Calculated properties

crystal; space group; system; theory; enthalpy of formation [eV/atom]
YNb15C8; Cm; no spin; r²SCAN; -0.52
ScIr7; No. 225; -; r²SCAN; -0.39
Hf6ZrTi; No. 187; -; r²SCAN; 0.03
MgHg3Te4; No. 215; -; SCAN; -0.35
CuPtPS2; Cmc21; -; r²SCAN; -0.55
Ti3PdZn2; No. 47; spin polarisation off; r²SCAN; -0.31
BaPd4P2; No. 136; -; r²SCAN; -0.71
Ta4Ni3; No. 191; -; GGA-PBEsol; -0.23
CdSb-type ZnAs; -; -; r²SCAN; -0.20
Sm8Pd7Sb17; No. 119; spin polarisation off; r²SCAN; -0.87
La8Ga2Ti2O19; No. 2; -; r²SCAN; -3.45
Ir2Al; No. 62; -; r²SCAN; -0.57